crystal & case & method & remark & result \\
\hline
reduced-density amorphous InGaZnO₄ (ρ = 5.24 g cm⁻³) & H atom (of a hydroxyl; nearest O at 0.973 and 2.14 Å; its O has Ga at 1.89 Å (which has 4 O), Zn at 2.02 Å (4 O)) at interstitial H (charge +1; as a hydroxyl; nearest metals Ga at 2.4 Å, Zn at 2.5 Å, Ga at 2.7 Å, Ga at 3.4 Å and Zn at 3.5 Å) & r²SCAN & such values missed their lab check, which had only other elements; a learned potential made the glass & quadrupole coupling C_Q of ²H 0.274 MHz; field-gradient asymmetry η 0.07 \\
α-cristobalite SiO₂(101) slab with single (Q3) silanols at a coverage of 4.9 nm⁻² & C atom (in C12H34HfN4; bonded to 3 H and C; one of 4 alike) of reacted Hf(NEtMe)4 (turned into C12H34HfN4 (with H2 from the slab, on O)), 0.61 nm⁻² coverage & PBEsol ΔSCF on r²SCAN+rVV10 geometries & its lab check passed, but had no case like this; other products may be lower & core-level C 1s binding energy (from the vacuum level of the adsorbate-free surface, calibrated to one measured line) 291.08 eV \\